r2SCAN+rVV10 with HSE06 band edges predicts that P-6m2 GaSe(0001) on R-3m Bi2Se3(0001) has a barrier height for holes going from GaSe to Bi2Se3 of 0.462 eV and a barrier height for electrons going from Bi2Se3 to GaSe of 2.02 eV. r2SCAN+rVV10 with HSE06 band edges gives silicon(111) [Fd-3m]/lanthanum oxide (0001) [P-3m1], lattice match 2 a barrier height for holes going from Si to La2O3 of 2.29 eV and a barrier height for electrons going from La2O3 to Si of -1.87 eV. Experiment gives the interface of Si with La2O3 a valence band offset of 3 eV (Si's edge is the higher, film, XPS) and a conduction band offset of 2.3 eV (La2O3's edge is the higher, film, XPS). r2SCAN+rVV10 with HSE06 band edges predicts that Fm-3m TiN(100) on I-42d CdSnAs2(100) (remark: this method failed a lab check: a barrier's change between two metals on one substrate) has an E_c − E_F at the interface of -0.134 eV and an E_F − E_v at the interface of 0.325 eV. r2SCAN+rVV10 with HSE06 band edges gives a film of Pt3Ge2(001) [Pnma] on calcium chromate (100) [I41/amd] (remark: this method failed a lab check: a barrier's change between two metals on one substrate) an E_c − E_F at the interface of 0.285 eV and an E_F − E_v at the interface of 3.27 eV. r2SCAN+rVV10 predicts that Zr2InN(0001) [P63/mmc] on a copper(111) [Fm-3m] substrate, lattice match 2 has a work of separation (WoS) of 4.10 J/m2, a shortest nearest-neighbor distance across the interface of 2.57 Å and a CPD of -0.350 eV. r2SCAN+rVV10 gives tin(100) [I41/amd] on a chromium aluminum carbide (10-10) [P63/mmc] substrate a work of separation (WoS) of 1.56 J/m2, a shortest nearest-neighbor distance across the interface of 2.66 Å and a CPD of -0.364 eV. r2SCAN+rVV10 with HSE06 band edges predicts that Cu(111) on LaAlO3(10−10) (rhombohedral perovskite structure) has an E_c − E_F at the interface of 1.72 eV. r2SCAN+rVV10 with HSE06 band edges gives Fm-3m Cu(111) on C2/m Ga2O3(100) (remark: this method failed a lab check: a barrier's change between two metals on one substrate) an E_c − E_F at the interface of 0.560 eV and an E_F − E_v at the interface of 3.61 eV. Measurements on Cu on Ga2O3 (β) find a Schottky barrier for electrons of 1.32 eV (film, 1.6e+18 carriers per cm³, n-type, sputtered contact on PLD epilayer, ideality factor 1.03, I-V). r2SCAN+rVV10 with HSE06 band edges predicts that ML gallium telluride supported on Ti2CCl2 (remark: this method failed a lab check: a barrier's change between two contacts, against spectra) has an E_c − E_F at the interface of 0.911 eV and an E_F − E_v at the interface of 1.21 eV. r2SCAN+rVV10 predicts that ML palladium disulfide supported on titanium disulfide has an unrelaxed interfacial cleavage energy of 0.280 J/m2, an out-of-plane spacing between the 2D layer and the electrode of 3.07 Å, a contact work function of 5.95 eV and a vacuum level change (sheet-covered minus bare surface) of -0.370 eV. r2SCAN+rVV10 predicts that I4/mmm Ba2HfS4(001) on Fm-3m YN(100) has a work of separation (WoS) of 0.531 J/m2, a shortest nearest-neighbor distance across the interface of 3.10 Å and an interface dipole of -0.238 eV. r2SCAN+rVV10 predicts that Pmc21 AlInN2(110) [wurtzite (10-10)] on P21/c HfO2(10-1) has a work of separation (WoS) of 2.43 J/m2, a shortest nearest-neighbor distance across the interface of 1.81 Å and an interface dipole of -0.500 eV. HSE06 with spin–orbit coupling predicts that the AlAsP (62.5% P)/AlAsP (43.75% P) heterojunction, (001) orientation, at the in-plane lattice constant of GaAs has a barrier height for electrons going from AlAs0.375P0.625 to AlAs0.5625P0.4375 of 0.0716 eV, a barrier height for holes going from AlAs0.375P0.625 to AlAs0.5625P0.4375 of -0.0533 eV, a computed band gap E_g of AlAs0.375P0.625 of 1.90 eV and a computed band gap E_g of AlAs0.5625P0.4375 of 1.91 eV. HSE06 hybrid DFT predicts that strontium gallate [P21/c, no. 14] has a computed minimum vertical gap between the valence and conduction bands of 4.93 eV and a computed band gap with SOC of 4.93 eV. As measured, SrGa2O4 (phase not stated) has an optical gap of 4.7 eV (optical absorption). r2SCAN meta-GGA gives the interface between NbSb and silica (remark: a learned potential made the glass) a WF_eff of 4.43 eV, a work function of the metal surface exposed by separating the interface of 4.53 eV and a work of separation with slabs frozen at the interface geometry of 0.044 J/m2. a dielectric-dependent hybrid with spin–orbit coupling predicts that the β-(In0.125Ga0.875)2O3/β-Al0.5In0.5GaO3 heterojunction, (001) orientation, at the in-plane lattice constant of β-(In0.125Ga0.875)2O3 has a barrier height for electrons going from β-(In0.125Ga0.875)2O3 to β-Al0.5In0.5GaO3 of 0.160 eV, a computed band gap E_g of β-(In0.125Ga0.875)2O3 of 4.74 eV and a computed band gap E_g of β-Al0.5In0.5GaO3 of 4.72 eV. r2SCAN+rVV10 with HSE06 band edges gives barium hydride (001) [Pnma]/barium stannate (100) [Pm-3m] a barrier height for holes going from BaH2 to BaSnO3 of 1.60 eV and a barrier height for electrons going from BaSnO3 to BaH2 of 2.90 eV. r2SCAN+rVV10 gives dicobalt boride (101) [I4/mcm] on a gold(111) [Fm-3m] substrate a work of separation (WoS) of 2.94 J/m2, a shortest nearest-neighbor distance across the interface of 2.21 Å and a CPD of -0.745 eV. r2SCAN+rVV10 predicts that CuAl(10-1) [C2/m] on an In4Sn3O12(001) [P-1] substrate has a shortest nearest-neighbor distance across the interface of 1.77 Å and an interface dipole of -0.0778 eV. r2SCAN+rVV10 gives P6/mmm Li3N(10-10) on F-43m GaP(110) a work of separation (WoS) of 1.25 J/m2, a shortest nearest-neighbor distance across the interface of 1.91 Å and an interface dipole of -1.57 eV. r2SCAN+rVV10 predicts that P-4m2 Ga2AsP(100) [zincblende (110)] on C2/c ZrMo2O8(001) has a work of separation (WoS) of 0.642 J/m2, a shortest nearest-neighbor distance across the interface of 2.01 Å and an interface dipole of 0.0955 eV. r2SCAN+rVV10 with HSE06 band edges gives monolayer yttrium oxyiodide stacked on monolayer In2Se3-tet a barrier height for electrons going from In2Se3-tet to YOI of 1.57 eV. r2SCAN meta-GGA predicts that TbAl2Ge2 (0001) [P-3m1, no. 164] has a surface energy γ of 0.82 J/m2. HSE06 with spin–orbit coupling gives Ge0.875Sn0.125/Ge on Ge0.96875Sn0.03125(001) a barrier height for holes going from Ge0.875Sn0.125 to Ge of 0.202 eV and a computed band gap E_g of Ge of 0.665 eV.